First-principles data

| Compound | Case | Functional | Remark | Result |
|---|---|---|---|---|
| surface reaction Al(CH3)ClI* → Al(CH3)Cl* + I* on the Al-terminated γ-TiAl(110) surface | - | optB88-vdW//rev-vdW-DF2 | this method puts whole depositions too far uphill | reaction energy at infinite separation of the adsorbed species 0.04 eV |
| otherwise clean Si(001)-2×1 under −3.0% in-plane strain | reaction SiH2Cl* → SiHCl* + H* (decomposition of an adsorbed fragment; the group's H moves to a surface Si atom that is two bonds from its site, and its Si atom bonds to a surface Si atom that is two bonds from its site) at the two atoms of one dimer (Si-SiH2Cl and Si-Cl), 2.22 nm² supercell | HSE06-D3(BJ)//r2SCAN+rVV10 | not checked against measurements | reaction energy for forming the product at the most favourable site found -0.84 eV |
| bare Cu(111) | reaction [C4H9O3P]H* + Hf(NEtMe)4 → [C4H9O3P]Hf(NEtMe)3* + HNEtMe (Hf(NEtMe)4 = tetrakis(ethylmethylamido)hafnium) at a full inhibitor layer of butylphosphonic acid (bound by BuPO3H2 → PC4H10O3* + ½ H2; 5.4 per nm²), less one molecule per cell,, 1.48 nm² cell | r2SCAN+rVV10 | not checked against measurements; a chelated product may be lower; a product has no bond to the surface, and might desorb; the reference layer relaxed to a lower form | reaction energy from the separated reactants to the adsorbed products -0.18 eV |
| the reaction CH3C(N)NH2* → CH3C(N)NH* + H* on Al/Co-terminated CoAl(110) | - | r2SCAN+rVV10//rev-vdW-DF2 | not checked against measurements; the slab's lower magnetic state isn't used | reaction energy at infinite separation of the adsorbed species -0.47 eV |
| the reaction CHCHCCCHCH* → CHCHCCCH* + CH* on Si-terminated IrSi(011) (axes b < a < c) | - | RPBE//rev-vdW-DF2 | not checked against measurements | reaction energy at infinite separation of the adsorbed species 1.31 eV |
| a-HfO2 | reaction Hf-O + HF → Hf-F + H-O of one molecule with one Hf-O bond, reaction at one typical 2.25 Å bond, where the attacked Hf has 7 O ligands and the departing O binds 4 Hf at 94°, 102° and 125° to that bond | r2SCAN+rVV10 | this method missed its lab check on reaction energies; a learned potential made the glass; other bonds change too; the search is unsure in glasses with a metal; the molecule splits at another bond first | reaction energy relative to the gas-phase molecule and the pristine glass (negative = exothermic) -0.39 eV |
| elementary step *PH → *H + *P on Ir(111) | - | rev-vdW-DF2 | not checked against measurements | reaction energy at infinite separation of the adsorbed species -0.58 eV |
| surface reaction CHC* → C2* + H* on the Ni-terminated δ-Ni2Si(100) surface (axes b < a < c) | - | optB88-vdW//rev-vdW-DF2 | not checked against measurements | reaction energy at infinite separation of the adsorbed species 0.47 eV |
| reaction ZrBr4* → ZrBr3* + Br* on Si-terminated ZrSi2(021) (axes c < a < b) | - | optB88-vdW//rev-vdW-DF2 | this method puts whole depositions too far uphill | reaction energy at infinite separation of the adsorbed species -0.78 eV |
| the reaction HCOOH* + Cl* → HCOO* + HCl* on W(110) | - | r2SCAN+rVV10//rev-vdW-DF2 | not checked against measurements | reaction energy at infinite separation of the adsorbed species 1.40 eV |
| loss of one H atom from adsorbed CCHCHCHCHCC to the Ru(10-15) surface, leaving CCHCHCCHCC* and H* | - | optB88-vdW//rev-vdW-DF2 | not checked against measurements | reaction energy at infinite separation of the adsorbed species -0.29 eV |
| the reaction CH3C(CH2)(CH3)N* → CH3C(CH2)CH3* + N* on Mo/Si-terminated tetragonal MoSi2(110) | - | r2SCAN+rVV10//rev-vdW-DF2 | not checked against measurements | reaction energy at infinite separation of the adsorbed species -0.53 eV |